Calculated properties

Crystal; Symmetry; Case; Method; Remark; Result
homogeneous gas-phase protolytic reaction between SiHCl3 and PH3 producing PH2SiHCl2 and HCl; -; -; transition-state theory with Eckart tunneling on CCSD(T)//ωB97X-D3(BJ); the same calculation in ωB97M-V missed its lab check on rates; "log10 of the rate constant in cm³ molecule⁻¹ s⁻¹ (100 °C, high-pressure limit) -37.5; log10 of the rate constant in cm³ molecule⁻¹ s⁻¹ (200 °C, high-pressure limit) -32.3; log10 of the rate constant in cm³ molecule⁻¹ s⁻¹ (300 °C, high-pressure limit) -28.9; log10 of the rate constant in cm³ molecule⁻¹ s⁻¹ (400 °C, high-pressure limit) -26.5"
amorphous Si2N2O with 1.7 NH2, 3.4 OH and 3.4 NH per nm²; -; "Cl atom (bonded to Al; accepting 2 H bonds from O) of intact adsorbed AlMe2Cl, coverage 0.85 per nm²"; PBEsol ΔSCF on r2SCAN+rVV10 geometries; "its lab check passed, but had no case like this; one small patch, and a learned potential made the glass; the surface is metastable, as it has a lower form"; core-level Cl 2p3/2 binding energy (from the vacuum level of the adsorbate-free surface, calibrated to one measured line) 203.96 eV
interstitial H near the interface of SiO2 on Si(001) (model 2); -; 1.1 Å into the Si from interface 1, bonded to 2 Si at charge +1, bonded to 1 Si at charge -1; TASK; "one site in one model; includes a wider rearrangement of the stack; its depth differs with its charge; the same calculation in HSE06 missed its lab check"; transition level above valence band of Si (+1/-1) 0.61 eV
InP; -; In-on-P antisite, charge-state-specific ground-state geometry; DD-r2SCAN; -; "lowest principal value of the elastic dipole (positive if it expands the crystal) (charge -1, Fermi level at the valence band top) 4.3 eV; middle principal value of the elastic dipole (positive if it expands the crystal) (charge -1, Fermi level at the valence band top) 10.6 eV; highest principal value of the elastic dipole (positive if it expands the crystal) (charge -1, Fermi level at the valence band top) 10.6 eV"
zinc-blende GaAs; F-43m; Ga on As's site next to O on As's site, in its lowest form at each charge; DD-r2SCAN; -; "lowest principal value of the elastic dipole (positive if it expands the crystal) (charge -1, Fermi level at the valence band top) -9.4 eV; middle principal value of the elastic dipole (positive if it expands the crystal) (charge -1, Fermi level at the valence band top) -8.1 eV; highest principal value of the elastic dipole (positive if it expands the crystal) (charge -1, Fermi level at the valence band top) 1.1 eV"
amorphous gallium-zinc oxide (1:1 Ga:Zn); -; "11 non-hydroxyl O atoms (those within 4 Å of the defect) at interstitial H (charge -1; as a hydroxyl; nearest metals Zn at 2.2 Å, Zn at 2.3 Å, Ga at 2.4 Å, Ga at 2.5 Å and Zn at 2.6 Å)"; r2SCAN meta-GGA; "not checked against measurements; a learned potential made the glass; metals trap two of the electrons; includes a lasting rearrangement of the glass; without the cell's charged background, about 0.2 eV higher per unit of positive charge"; mean initial-state O 1s binding-energy shift (relative to the same atoms without the defect) 0.08 eV
monoclinic Ga2O3; -; Fe substitutional on Ga complexed with a Ca substitutional on Ga, charge -1, spin 5/2, on the Ga site with 6 O at a mean 2.00 Å and the Ga site with 6 O at a mean 2.00 Å, about C1 symmetry, nucleus: Ca with 6 O at 2.16 to 2.31 Å, part of the defect, 3.08 Å from the atom with the most spin; HSE06 hybrid DFT; the isotropic part lacks core polarization; "principal ⁴³Ca hyperfine value (smallest in size) -0.22 MHz; principal ⁴³Ca hyperfine value (middle in size) -0.25 MHz; principal ⁴³Ca hyperfine value (largest in size) -0.76 MHz"
aqueous OH⁻ cleaving the Si-Si bond of Si(NH2)3-SiH3 (silicon-rich nitride, cluster model); -; 3 additional explicit water molecules, 1 M etchant, associative mechanism; ωB97M-V/C-PCM//B3LYP-D4; this method missed its lab check; "Gibbs energy of the reactant complex relative to the separated reactants (25 °C) 37.8 kJ/mol; Gibbs energy of the first transition state relative to the separated reactants (Si-O forms, 25 °C) 58.4 kJ/mol; Gibbs energy of the first intermediate relative to the separated reactants (adduct, 25 °C) 22.4 kJ/mol; Gibbs energy of the second transition state relative to the separated reactants (Si-Si breaks, 25 °C) 30.1 kJ/mol; Gibbs energy of the second intermediate relative to the separated reactants (with the bond broken and a new group on the center, 25 °C) -19.9 kJ/mol; Gibbs energy of the third transition state relative to the separated reactants (H transfer, 25 °C) -7.7 kJ/mol"